Calculations on InGa5B2Sb8 (space group R3m) (-3% uniaxial strain along [11-20]) with HISS yield an E(ε) − E(0) of 7.458 meV atom⁻¹ and a uniaxial stress (tension positive) of -3.311 GPa.